Computed values

When In3Au3Sr in #59 (r2SCAN-relaxed structure, a < b < c) is calculated with r²SCAN+SOC, the Fermi velocity averaged over the Fermi surface is 7.54 ×10⁵ m/s.